Simulation summary

Hg2P3Br (space group #60) by DFT-r2SCAN → calculated direct band gap 1.32 eV, calculated SOC-corrected band gap 1.24 eV